Crystal & Symmetry & Theory & Remark & Result \\
\hline
K3PmAc2S6 & C2/m & r2SCAN+rVV10 shifted to the HSE06 gap & 4f levels left out & onset of direct absorption at 1 per μm 3.74 eV; calculated onset above band gap 0.22 eV; onset of direct absorption at 10 per μm 3.90 eV; direct absorption at 589 nm 0.00 per μm; efficiency of an ideal solar cell 0.5 μm thick by direct absorption 0.5 % \\
Ag$_{8}$Ga$_{2}$Zn$_{3}$ & C2/m, monoclinic & r²SCAN & - & electrons per atom (filled shells, Ag 4d) 9.8; band centre from the Fermi level (filled shells, Ag 4d) -5.01 eV; electrons per atom (filled shells, Zn 3d) 10; band centre from the Fermi level (filled shells, Zn 3d) -7.70 eV; electrons per atom (filled shells, Ga 4s) 1.5; band centre from the Fermi level (filled shells, Ga 4s) -6.78 eV \\
Ni$_{2}$O$_{8}$Pt$_{3}$ & C2/m, monoclinic & r2SCAN+U & - & bulk modulus 149 GPa \\
Pd6PtZn & Fm-3m & r²SCAN & - & permittivity at 633 nm (ε1) -15; permittivity at 633 nm (ε2) 14 \\